First-principles data

compound  symmetry  theory  result
YRhAu₂  I4/mmm  r2SCAN  atomic volume 18 Å³/atom
Sr₂CuZn₆Al  R-3m  r2SCAN  size of the Cu NMR quadrupolar coupling CQ 12.6 MHz; position of the highest-frequency peak in the copper NQR spectrum 6.32 MHz; electric field gradient Vzz at Zn -5.24 ×10²¹ V/m²; electric field gradient asymmetry η at the zinc nucleus 0.24; size of the Zn NMR quadrupolar coupling CQ 15.5 MHz; position of the highest-frequency peak in the zinc NQR spectrum 4.58 MHz
Heusler Co₂TiSi  -  r2SCAN  average net Bader charge per Co atom -0.56 e; average net Bader charge per Ti atom 1.38 e; average net Bader charge per Si atom -0.26 e
PbNp(PO₄)₂  R-3  r2SCAN+U  shortest P–O bond length 1.51 Å; shortest Np–O bond length 2.26 Å; shortest Pb–O bond length 2.88 Å
C16H22La2O14P4  P-1  r2SCAN+rVV10  average net Bader charge per La atom 2.32 e; average net Bader charge per H atom 0.22 e; average net Bader charge per C atom -0.19 e; average net Bader charge per P atom 3.65 e; average net Bader charge per O atom -1.49 e
Ba₃PtAs₄  Immm  r2SCAN+rVV10  density of states at the Fermi energy including spin-orbit interaction 0.18 per eV per atom
Rb3NaIr2O9  P63/mmc  r2SCAN  ρλ product along the least favorable axis 203 ×10⁻¹⁶ Ω m²
C₁₃H₁₄Cl₂N₂O₂RuS  P-1  r2SCAN+rVV10  number of electrons in occupied 2p states per C atom 2.9; occupied C 2p band center relative to the valence band maximum -5.04 eV; number of electrons in occupied 2p states per O atom 4.4; occupied O 2p band center relative to the valence band maximum -5.29 eV; number of electrons in occupied 3p states per S atom 2.7; occupied S 3p band center relative to the valence band maximum -4.90 eV
Y₃NiPd  C2/m  r2SCAN  plasma frequency 2.41 eV; rms electron group velocity at EF 2.62 ×10⁵ m/s; interconnect figure of merit ρλ 23.7 ×10⁻¹⁶ Ω m²; lowest plasma frequency ωp 1.91 eV; ωp,max 2.71 eV; figure of merit ρλ along the optimal transport axis 18.6 ×10⁻¹⁶ Ω m²
Sc₆Ni₂Pt  Immm  r2SCAN  hyperbolic window width 0.00 eV; average interband contribution to Im(ε) in the 800–2500 nm range 33
BaCa₃Pt  Pmn2₁  r2SCAN+rVV10  unscreened intraband plasma energy 1.78 eV; minimum Drude plasma frequency over polarization directions 1.56 eV; lowest plasmon energy 6.87 eV; −ε1/ε2 at 633 nm 0.94; solar-weighted absorptance of an optically thick sample 39 %; VLT (10 nm film) 51 %
Cs₂RbWF₆  Fm-3m  r2SCAN+U  CBM effective mass 0.47 m0
TlAgHfS₃  P2₁/m  r2SCAN  E above hull 9 meV/atom; cohesive energy per atom 4.43 eV atom⁻¹; density 6.98 g/cm^3; formation enthalpy with spin-orbit coupling -1.033 eV atom⁻¹
Sc₂Pd₅Zn  Pbam  r2SCAN  real relative permittivity (n² − k²) at 633 nm 12; absorptive part ε2 of the complex permittivity for 633 nm light 32
Cs₄Na₂BiP  P-6m2  HSE06  computed minimum direct band gap 0.72 eV; computed Eg (with SOC) 0.27 eV; computed direct band gap with SOC 0.27 eV
AgSnSi2Te6  C2/c  r2SCAN+rVV10  density of states at the Fermi energy 0.43 per eV per atom
La₂Au₃Ga  Imm2  r2SCAN  unscreened intraband plasma energy 3.62 eV; minimum Drude plasma frequency over polarization directions 3.44 eV; lowest plasmon energy 11.34 eV; −ε1/ε2 at 633 nm 0.20; solar-weighted absorptance of an optically thick sample 41 %; VLT (10 nm film) 37 %
Y₄TeS₃  P6₃/mmc  r2SCAN  formation energy -2.1 eV atom⁻¹
RbNa₃Ca₄Br₁₂  Im-3  r2SCAN+rVV10  E above hull 27 meV/atom; cohesive energy per atom 3.65 eV atom⁻¹; density 3.35 g/cm^3
Ca2RuGa2  Immm  r2SCAN  density of states at the Fermi energy 0.52 per eV per atom
V₂CuAl  P2₁/m  r2SCAN  unscreened intraband plasma energy 4.33 eV; minimum Drude plasma frequency over polarization directions 3.01 eV; lowest plasmon energy 16.86 eV; solar-weighted absorptance of an optically thick sample 40 %; VLT (10 nm film) 17 %; hyperbolic window width 0.00 eV
NiRhB  F-43m  r2SCAN  reflection dip wavelength λ_dip 400 nm; R at the reflectance dip 39 %
NbFeAl  Amm2  r2SCAN  atomic volume 15 Å³/atom
ScNi4Pt  F-43m  r2SCAN  number of electrons in occupied 3d states per Sc atom 1.9; band center ε_3d − EF of occupied Sc states -2.50 eV; number of electrons in occupied 3d states per Ni atom 8.8; band center ε_3d − EF of occupied Ni states -1.89 eV; number of electrons in occupied 5d states per Pt atom 9.1; band center ε_5d − EF of occupied Pt states -3.31 eV